Calculated properties

Crystal & Space group & Method & Result \\
\hline
Ga₂HfMgRh₂ & P3̄m1, #164 & DFT-r2SCAN & field gradient Vzz (Mg) -0.60 ×10²¹ V/m²; field gradient's asymmetry (Mg) 0.00; quadrupole coupling size (Mg) 2.87 MHz; highest NQR line (Mg) 0.862 MHz; field gradient Vzz (Hf) -7.04 ×10²¹ V/m²; field gradient's asymmetry (Hf) 0.00 \\
Mn₃RhS₆ & R3̄, #148 & DFT-r2SCAN & field gradient Vzz (Rh) -1.65 ×10²¹ V/m²; field gradient's asymmetry (Rh) 0.73; field gradient Vzz (S) 6.87 ×10²¹ V/m²; field gradient's asymmetry (S) 0.16; quadrupole coupling size (S) 11.5 MHz; highest NQR line (S) 5.79 MHz \\